[LDA] Mg₂MnSe₃ (space group #44), P = 4 GPa: electron effective mass = 1.73 electron masses
[PBEsol] SrAg₂GeS₄ (space group #31): electron effective mass = 0.20 electron masses
[mTASK] C₄H₁₀ (space group #14), P = 4 GPa: electron effective mass = 1.04 electron masses
[r2SCAN] Ba₂YInAg₂S₂Se₄ (space group #12): electron effective mass = 0.25 electron masses
[vdW-DF3-opt2] C3H5N3O8 (space group Cmc21), at 8 GPa (remark: doubtful): electron effective mass = 6.54 electron masses
[HSE03] C₁₀H₈I₂N₂Pt (space group #15) (remark: doubtful): electron effective mass = 2.74 electron masses
[r2SCAN] Pb₄SnS₄Te (space group #107), -0.5% [100] uniaxial strain: electron effective mass = 0.22 electron masses
[PBEsol] YAlB₂O₆ (space group #148): electron effective mass = 1.40 electron masses
[PBEsol] NaHg₂GaS₄ (space group #121): electron effective mass = 0.12 electron masses
[r2SCAN] COTe (space group #160): electron effective mass = 1.25 electron masses
[PBEsol] W₃MoO₁₂ (space group #47) (remark: doubtful): electron effective mass = 0.22 electron masses
[PBEsol] RbKLi2Cd2Te4 (space group C222): electron effective mass = 0.15 electron masses